First-principles data

4H-SiC, defect pair of the C self-interstitial and a Mg atom occupying a Si lattice site, 4H polytype, charge 0, on the Si site with 4 C at 1.88 to 1.89 Å and the C site with 4 Si at 1.88 to 1.90 Å by r²SCAN (remark: such values missed their lab check) => initial-state C 1s binding-energy shift from the perfect crystal (one atom 2.6 Å from the defect's centre, the higher in value of 2 sorts there) -1.03 eV, initial-state C 1s binding-energy shift from the perfect crystal (one atom 2.9 Å from the defect's centre) 0.07 eV, initial-state Si 2p binding-energy shift from the perfect crystal (one atom 3.1 Å from the defect's centre) 0.24 eV, initial-state C 1s binding-energy shift from the perfect crystal (one atom 3.1 Å from the defect's centre) 0.08 eV, initial-state Si 2p binding-energy shift from the perfect crystal (one atom 3.6 Å from the defect's centre) -0.26 eV, initial-state C 1s binding-energy shift from the perfect crystal (one atom 3.7 Å from the defect's centre) 0.14 eV